crystal & space group & system & theory & remark & surface energy [J/m²] \\
\hline
CuGeSiP3 & Cm & (11-1) surface & DFT (LDA) & - & 0.88 \\
Zr6ON & R-3 & (0001) surface & DFT-r2SCAN & - & 1.85 \\
MoSe$_7$F$_{48}$ (10$\bar{1}$7) & R$\bar{3}$ & - & r2SCAN+rVV10 & - & 0.11 \\
Hf$_8$Sn$_7$O$_{28}$(CO$_4$) & Fmmm & (111) slab & DFT-r2SCAN & perhaps lowered by a distortion & 0.71 \\
BaAu2Bi2 & P21/m & (111) surface & r2SCAN+rVV10 & - & 0.64 \\
Al$_3$O$_3$N (11$\bar{2}$3) & R$\bar{3}$m & - & r2SCAN+rVV10 & - & 2.51 \\
NaCuTiS$_3$ (100) & Pnma & - & DFT-r2SCAN & - & 0.38 \\
tetratin triphosphide (10$\bar{1}$4) & R$\bar{3}$m & - & DFT-PBEsol & - & 0.52 \\
Zr$_2$VAl$_3$ (11$\bar{2}$0) & R$\bar{3}$m & - & DFT-r2SCAN & - & 1.97 \\
LaFeGe3 & I4mm & (101) surface & DFT-r2SCAN & - & 1.16 \\
Sr2SiS4 & Pnma & (100) surface & DFT-r2SCAN & - & 0.59 \\
BiCu3S3 & P212121 & (101) surface & DFT-r2SCAN & perhaps lowered by a distortion & 0.36 \\
ThFe$_4$Co (20$\bar{2}$1) & P$\bar{6}$m2 & - & DFT-r2SCAN & - & 2.05 \\
Li2PdBr4 & C2/m & (11-1) surface & r2SCAN+rVV10 & - & 0.24 \\
Ni$_4$Sb$_3$Te$_5$ (10$\bar{1}$4) & R3 & treated as non-magnetic & r2SCAN+rVV10 & - & 0.70 \\
Th$_4$Ru$_7$Sb$_6$ (111) & Im$\bar{3}$m & - & r2SCAN+rVV10 & - & 1.50 \\